| Crystal | Space group | System | Method | Remark | Result |
|---|---|---|---|---|---|
| (10-10)-oriented hexagonal La-Ni-Sn compound La3NiSn surface | P63/mmc, no. 194 | 12.8 Å thick film | r2SCAN+rVV10 | - | density of electronic states g(E) within roughly 0.2 eV on either side of the Fermi level 1.038 states/eV per atom |
| TaWReS6 | - | Cl substituting for S (next to 1 Re and 2 W) in a sheet, 1 in 30 | r2SCAN | doubtful | conduction band minimum below the vacuum level 4.5 eV |
| In3AsSSe2 | Pmn21 | (100) surface, 8.2 Å film | BEEF-vdW | - | ionization potential (IP) 5.8 eV |
| (110)-oriented tetragonal Sc-Co-Pd compound Sc3Co2Pd surface | P4/mmm, no. 123 | 8.9 Å thick film | HSE06 | - | total magnetic moment per atom 0.2 μB per atom |
| monoclinic Mn-Fe-Ni compound Mn4FeNi5 | C2/m, no. 12 | - | LDA | - | density of electronic states g(E) within roughly 0.2 eV on either side of the Fermi level 1.059 states/eV per atom; DOS spin polarization near EF -63.44 %; highest spin moment of any atom 3.358 μ_B |
| triclinic Li3VOF5 | P1, no. 1 | neutral point defect Va_F (site 3 of 5), 30-atom supercell | HSE06 | doubtful | calculated maximum bandgap in the neighbourhood of the Fermi energy 1.902 eV |
| tetragonal Nb3Cr5N4 (niobium chromium nitride) | P4mm, no. 99 | point defect Fe_Cr (site 2 of 5), substitution level 1/20 | r2SCAN | doubtful | substitution energy 0.7 eV |
| monoclinic Pd-Au-Zn compound Pd8AuZn2 | C2/m, no. 12 | - | PBEsol | - | Debye temperature ΘD from the average sound velocity 290.9 K |